First-principles data

formula, symmetry, case, theory, remark, result, measured
ordered CdS0.5Se0.5, Cm, Cm atomic arrangement with 50% mixed pairs, WC, -, volume 26.6 Å³/atom, -
Fe1 Pd3, C2/m, -, PBEsol, -, net spin moment 1.00 μ_B/atom, "Fe1 Pd3 (Cu3Au type, Pm-3m): saturation moment per atom 1 μB (approximate value)"
LiAgTa2O6, R3, -, HSE03, -, theoretical electronic band gap 3.51 eV, -
SnSe2, -, "sheet, +1.5% biaxial strain in its plane", PBE, -, theoretical lowest direct bandgap 1.105 eV, -
Bi1 Nb1 O6 Pb2, P4/mmm, -, SevenNet-l3i5 (machine-learned potential), -, volume 15.6 Å³/atom, -
Ag1 Au1 O1, Cmme, -, PBE, doubtful: it includes the strain energy of another functional's geometry, formation energy from the elements 0.02 eV/atom, -
Ta2W2Mo, I4mm, "+3% biaxial strain in the (001) plane, other dimensions held", PET-OMat-S (machine-learned potential), -, strain energy 48.77 meV/atom; mean in-plane normal stress in the tension-positive convention 14.57 GPa, -
Ba1 O6 Sb2, P-31m, ε_biax = -3.6% in the (11-20) plane, PBEsol, -, εzz (z normal to the (11-20) plane) 2.944 %, -
Zn4S2SeTe, Pmm2, -3% biaxial strain in the (010) plane, PBEsol, -, a 3.861 Å; b-axis length 4.079 Å; lattice constant c 10.79 Å; ρ_calc 5.198 g/cm3; nearest-neighbor distance averaged over all atoms 2.368 Å; minimum first-shell coordination distance d_min of Se 2.404 Å, -
C1 W2, Pnnm, -, PBE, doubtful: it includes the strain energy of another functional's geometry, ΔE relative to Pbcn 5.17 meV/atom, -
ordered Hg0.5Zn0.5Se, P3m1, ε_biax = -1.6% in the (10-10) plane, r2SCAN, -, lattice constant c 6.819 Å; ρ_calc 6.862 g/cm3; nearest-neighbor distance averaged over all atoms 2.497 Å; minimum first-shell coordination distance d_min of Se 2.433 Å; longest center-to-vertex distance in the Se coordination polyhedron 2.636 Å; εzz (z normal to the (10-10) plane) 1.761 %, -
Sc2TaNbO8, Immm, -, PBE, -, formation energy from the elements -3.11 eV/atom, -